TaWAs2Cl2 in P-6m2 (at 4 GPa) was studied in r²SCAN+D3(BJ), where its volume equals 18 Å³ per atom.
TaNb7N8 in P2/m was studied in MACE-MPA-0 (machine-learned potential), where its volume equals 11 Å³ per atom.
GeSiO4 in C2 ((001) in-plane biaxial strain of +0.8%) was studied in PBE, where its energy relative to the unstrained structure equals 0.457 meV per atom and its direction-averaged in-plane stress σ_ip (positive for tension) equals 0.566 GPa.
LaAgAl3 in I4mm (on the lattice of LaCuAl3) was studied in r2SCAN, where its N(E) within ~0.2 eV of E_F equals 0.246 states/eV per atom.
MgHf2O5 in Cmcm (ε = -2.4% along [010], all other strain components zero) was studied in r2SCAN, where its energy relative to the unstrained structure equals 7.319 meV per atom and its uniaxial tensile stress (negative in compression) equals -7.205 GPa.
A two-dimensional structure of WSSe (+1.6% in-plane biaxial strain) was studied in PBE, where its direction-averaged hole mass m_h (harmonic mean) equals 2.249 mₑ, its energy relative to the unstrained structure equals 6.833 meV per atom and its mean in-plane 2D stress (positive = tensile) equals 2.386 N/m.
NaVO2 in R-3m (+1.5% biaxial strain in the (001) plane) was studied in PBEsol (remark: not the ground state), where its volume equals 10 Å³ per atom.
Within HSE06@PBE, alpha-MoCl3 ((001) in-plane biaxial strain of -3.6%) is found to have a calculated E_g of 2.6 eV.